Simulation summary

Within PBEsol ΔSCF on r²SCAN+rVV10 geometries, an F atom (bonded to Mo, and to La of the surface; accepting 2 H bonds from O) of intact adsorbed MoF6 on (0001) face of hexagonal-phase La2O3 after hydroxylation, with OH at an areal density of 10.0 nm⁻² (adsorbed at a surface density of 0.83 × 10¹⁴ per cm²) (remark: not checked against measurements; one of several forms of this termination; the surface is metastable, as it has a lower form; a bond of the surface opens; a little less sure, as it converged slowly) is found to have a F 1s BE shift (reference: F attached to Mo in MoF6 vapor) of -4.77 eV.
Within HSE06 ΔSCF on r²SCAN+rVV10 geometries, an F atom (bonded to Mo; one of 2 alike) of intact adsorbed MoF6 on (-111) face of monoclinic-phase HfO2 hydroxylated to 2.3 terminal and 2.3 bridging OH nm⁻² with 2.3 coadsorbed H2O nm⁻² (adsorbed at a surface density of 0.76 × 10¹⁴ per cm²) (remark: not checked against measurements; a bond of the surface opens; less sure, as electrons probably drifted into a level that the hole pulls down) is found to have a F 1s BE shift (reference: F attached to Mo in MoF6 vapor) of -3.47 eV.
An F atom (bonded to B) of intact adsorbed BF3 on β-Si3N4 (0001) facet functionalized with OH at 6.0/nm² and NH at 6.0/nm² (adsorbed at a surface density of 0.67 × 10¹⁴ per cm²) was studied in HSE06 ΔSCF on r²SCAN+rVV10 geometries (remark: not checked against measurements; the surface is metastable, as it has a lower form; a bond of the surface opens), where its F 1s BE shift (reference: F attached to B in BF3 vapor) equals -4.09 eV.